monoclinic Sr₂Hg₄In₂BiSb (space group No. 8); HSE06 (remark: doubtful: it includes the strain energy of another functional's geometry); formation energy referenced to the C2/m phases of SrHg₂InBi and SrHg₂InSb: 0.582 meV per atom